PtS<sub>2</sub>Cl<sub>2</sub> (space group C2/m), two-dimensional crystal, 1 monolayer by HSE06+D3 => ionization energy 7.38 eV